Simulation summary

Crystal	System	Theory	Remark	Ga 2p binding energy relative to the average for gallium in the defect-free film [eV]
amorphous InGaZnO4 (a-InGaZnO4)	Ga atom (with a share of the trapped electrons; neighbours O at 1.90, 1.91, 1.92 and 2.32 Å; nearest metal Ga at 2.71 Å; 1.67 Å from the defect) at an O vacancy (charge 0; the missing O was bonded to 1 In, 2 Ga and 1 Zn; nearest metals Ga at 1.5 Å, Ga at 1.7 Å, Zn at 2.2 Å, In at 2.4 Å and Ga at 3.5 Å)	HSE06 ΔSCF on r2SCAN geometries	not checked against measurements; a learned potential made the glass	-0.08